Q: What does MACE-MPA-0 (machine-learned potential) give for MoSi₃C₄ (Cm) (-2% uniaxial strain parallel to [001])?
A: The strain energy is 3.699 meV per atom and the uniaxial stress (tension positive) is -5.319 GPa.

Q: What does PET-OMAD-S (machine-learned potential) give for BST50 (BaSrTi₂O₆) (R3m) (+1% isotropic strain within the (0001) plane)?
A: The strain energy is 2.390 meV per atom and the average in-plane stress (tensile positive) is 3.108 GPa.